formula & space group & case & method & remark & result & measured \\
\hline
OY8 & P-3m1 & ISPIN = 1 & r2SCAN & - & heat of formation -0.6 eV/atom & - \\
Sn2Y & Cmcm & (131) slab & r2SCAN & - & electron work function 3.9 eV & - \\
Ag18Bi5AuSe18 & P1 & - & r²SCAN+rVV10 & - & net magnetization 0.0 μB/atom & - \\
paraelectric barium aluminum oxide & - & (0001) slab & HSE06, as a correction to r²SCAN+rVV10 & from the mean of two faces 1.0 eV apart; about 0.4 eV more on a face of like energy & E_vac − E_VBM (HSE06) 6.60 eV; depth of the HSE06 conduction band minimum below the vacuum level 0.97 eV & - \\
AgAlTe4Zn2 & I-42m & - & r²SCAN+rVV10 & - & net magnetization 0.0 μB/atom & - \\
CoGeU & Pnma & (210) slab & r2SCAN & - & electron work function 3.4 eV & - \\
Ag32F & Pm-3m & ISPIN = 1 & r2SCAN & - & heat of formation 0.0 eV/atom & - \\
Ga2O7Sb2Sr & R32 & - & r²SCAN+rVV10 & - & theoretical density 4.85 g/cm^3; energy relative to competing phases 53 meV/atom; cohesive energy (E_coh) 4.84 eV/atom & - \\
Ca3O32SrV12 & C2/m & - & HSE06 & - & volume 14 Å³/atom & - \\
AsBaFZn & P4/nmm & - & HSE06 & - & computed lowest direct bandgap 1.00 eV & - \\
CaMgN4Si2 & I-4 & - & r2SCAN & - & volume 11 Å³/atom & - \\
Al15As8AuBi8 & C2 & - & r²SCAN+rVV10 & - & shear modulus G 25 GPa; modulus of elasticity 65 GPa & - \\
La5Sn3 & P63/mcm & - & r²SCAN+rVV10 & - & heat of formation -0.8 eV/atom & - \\
Se4SrY2 & Pnma & - & HSE06 & - & net magnetization 0.0 μB/atom & - \\
VWO4 & Pbcn & - & r2SCAN & - & shear modulus G 116 GPa; modulus of elasticity 299 GPa & - \\
S2Sc3Si & Immm & (103) slab & r2SCAN & - & electron work function 3.4 eV & - \\
VO & Pmmn & - & r²SCAN+U & - & heat of formation -2.1 eV/atom & VO (face-centred cubic, Fm-3m): formation enthalpy -431.8 kJ/mol (298 K) \\
Hg2Na5 & Ibam & (211) slab & r2SCAN & on (211), next to Hg and Na & r2SCAN N2(g) dissociative chemisorption barrier 3.79 eV; energy barrier for N2 dissociation from the molecularly adsorbed state (r²SCAN) 3.86 eV; N2 dissociation TS energy (r2SCAN) 3.789 eV; energy of dissociatively adsorbed N2 with adjacent fragments, using the r²SCAN functional 3.25 eV & - \\
AsS5Sc6 & C2/m & - & r2SCAN & - & net magnetization 0.0 μB/atom & - \\
Ba2CdSe3 & Pnma & (100) surface & r²SCAN+rVV10 & - & γ_surf 0.7 J/m² & - \\
MnNi4 & I4/m & double counting: fixed, kelvin: 600 & r²SCAN+DMFT at 600 K with a fixed double counting, paramagnetic & - & charge gap of the paramagnetic DMFT solution 0.0 eV; largest long-time local moment (z component, paramagnetic DMFT) 3.31 μ_B; largest instantaneous local magnetic moment along one axis from DMFT 3.53 μ_B & - \\
NaO8Ta3 & Ibam & (101) slab & r2SCAN & - & γ_surf 1.3 J/m² & - \\
Mg2TiO4 & P4122 & - & r²SCAN for the defects, against the other code's G0W0 band edges & - & p-type Fermi-level pinning energy relative to the G₀W₀ valence band maximum 2.71 eV; depth of the n-type pinning level below the G₀W₀ quasiparticle CBM 0.47 eV & - \\
CuAu-ordered GaAlAs2 & P-4m2 & - & G0W0 with spin-orbit coupling & - & computed E_g 2.0 eV & - \\